Simulation summary

compound & space group & system & theory & result \\
\hline
AgZnIrF6 & P-31c & 193Ir Mössbauer spectrum & r²SCAN & quadrupole splitting ΔE$_{Q}$ of Ir -0.65 mm/s; V$_{zz}$ at the Ir nucleus -4.20 ×10²¹ V/m²; EFG asymmetry parameter η at the Ir site 0.00 \\
Ga$_{2}$Ir$_{2}$Ba & Fddd, No. 70 & Mössbauer hyperfine parameters of 193Ir & r²SCAN & quadrupole splitting ΔE$_{Q}$ of Ir 4.80 mm/s; V$_{zz}$ at the Ir nucleus 31.1 ×10²¹ V/m²; EFG asymmetry parameter η at the Ir site 0.06 \\
AuCuLa$_{2}$ & Pmc2$_{1}$, No. 26 & Mössbauer hyperfine parameters of 197Au & r²SCAN & quadrupole splitting ΔE$_{Q}$ of Au -2.77 mm/s; V$_{zz}$ at the Au nucleus -25.3 ×10²¹ V/m²; EFG asymmetry parameter η at the Au site 0.44 \\
Ir$_{4}$LaSr & F$\bar{4}$3m, No. 216 & Mössbauer hyperfine parameters of 193Ir & r²SCAN & quadrupole splitting ΔE$_{Q}$ of Ir -3.49 mm/s; V$_{zz}$ at the Ir nucleus -22.7 ×10²¹ V/m²; EFG asymmetry parameter η at the Ir site 0.00 \\
IrTa$_{8}$Ti$_{2}$ & C2/m, No. 12 & Mössbauer hyperfine parameters of 193Ir & r²SCAN & quadrupole splitting ΔE$_{Q}$ of Ir 0.57 mm/s; V$_{zz}$ at the Ir nucleus 3.67 ×10²¹ V/m²; EFG asymmetry parameter η at the Ir site 0.25 \\
In$_{4}$Ir$_{2}$Sc$_{5}$ & Pbam, No. 55 & Mössbauer hyperfine parameters of 193Ir & r²SCAN & quadrupole splitting ΔE$_{Q}$ of Ir 3.94 mm/s; V$_{zz}$ at the Ir nucleus 24.1 ×10²¹ V/m²; EFG asymmetry parameter η at the Ir site 0.61 \\
AuPd$_{2}$Mg$_{3}$YGd$_{2}$ & Amm2, No. 38 & Mössbauer hyperfine parameters of 197Au & r²SCAN & quadrupole splitting ΔE$_{Q}$ of Au 0.75 mm/s; V$_{zz}$ at the Au nucleus 7.03 ×10²¹ V/m²; EFG asymmetry parameter η at the Au site 0.19 \\
PtAgAu2Sn6 & P21/c & 197Au Mössbauer spectrum & r²SCAN & quadrupole splitting ΔE$_{Q}$ of Au 1.64 mm/s; V$_{zz}$ at the Au nucleus 14.6 ×10²¹ V/m²; EFG asymmetry parameter η at the Au site 0.62 \\
GaIn$_{4}$IrY & P4/mmm, No. 123 & Mössbauer hyperfine parameters of 193Ir & r²SCAN & quadrupole splitting ΔE$_{Q}$ of Ir 0.78 mm/s; V$_{zz}$ at the Ir nucleus 5.09 ×10²¹ V/m²; EFG asymmetry parameter η at the Ir site 0.00 \\
PdIrFe$_{2}$ & P4/mmm, No. 123 & Mössbauer hyperfine parameters of 193Ir & r²SCAN & quadrupole splitting ΔE$_{Q}$ of Ir 0.69 mm/s; V$_{zz}$ at the Ir nucleus 4.46 ×10²¹ V/m²; EFG asymmetry parameter η at the Ir site 0.00 \\
AuCu$_{2}$Ni & P4/mmm, No. 123 & Mössbauer hyperfine parameters of 197Au & r²SCAN & quadrupole splitting ΔE$_{Q}$ of Au 0.12 mm/s; V$_{zz}$ at the Au nucleus 1.17 ×10²¹ V/m²; EFG asymmetry parameter η at the Au site 0.00 \\
GaAuAgMg$_{2}$ & P2$_{1}$/m, No. 11 & Mössbauer hyperfine parameters of 197Au & r²SCAN & quadrupole splitting ΔE$_{Q}$ of Au 1.21 mm/s; V$_{zz}$ at the Au nucleus 11.4 ×10²¹ V/m²; EFG asymmetry parameter η at the Au site 0.11 \\
Zr2IrPdCu2Al2 & P-4m2 & 193Ir Mössbauer spectrum & r²SCAN & quadrupole splitting ΔE$_{Q}$ of Ir 0.49 mm/s; V$_{zz}$ at the Ir nucleus 3.16 ×10²¹ V/m²; EFG asymmetry parameter η at the Ir site 0.00 \\
IrCoY$_{2}$B$_{2}$N$_{2}$ & P$\bar{4}$m2, No. 115 & Mössbauer hyperfine parameters of 193Ir & r²SCAN & quadrupole splitting ΔE$_{Q}$ of Ir 4.21 mm/s; V$_{zz}$ at the Ir nucleus 27.3 ×10²¹ V/m²; EFG asymmetry parameter η at the Ir site 0.00 \\
Al$_{3}$Au$_{2}$Ti$_{3}$ & Pmmm, No. 47 & Mössbauer hyperfine parameters of 197Au & r²SCAN & quadrupole splitting ΔE$_{Q}$ of Au 2.04 mm/s; V$_{zz}$ at the Au nucleus 18.6 ×10²¹ V/m²; EFG asymmetry parameter η at the Au site 0.43 \\
AcCoIrO6 & P312 & 193Ir Mössbauer spectrum & r²SCAN & quadrupole splitting ΔE$_{Q}$ of Ir 1.64 mm/s; V$_{zz}$ at the Ir nucleus 10.6 ×10²¹ V/m²; EFG asymmetry parameter η at the Ir site 0.00 \\